Computed values

PBEsol run on ThSi2-type YSi2 (space group I41/amd), (110) surface, 13.8 Å film finished: surface formation energy = 0.9 J m⁻²
vdW-DF-C09 run on Li2WO4-IV (space group C2/c), (001) surface, 12.5 Å film finished: calculated energy gap = 3.9 eV [measured: bulk Li2WO4 (R-3): optical gap = 4.1 eV (direct allowed Tauc fit, UV-Vis Kubelka-Munk Tauc plot)]
HSE06 run on Sr3VPO8 (space group R3m, rhombohedral) finished: calculated energy gap = 5.4 eV
r²SCAN run on In3Ga4Sb7 (space group P1), neutral Sb vacancy (site 3 of 7), 28-atom cell, from the pure elements (remark: doubtful: it includes the strain energy of another functional's geometry) finished: formation energy = 2.4 eV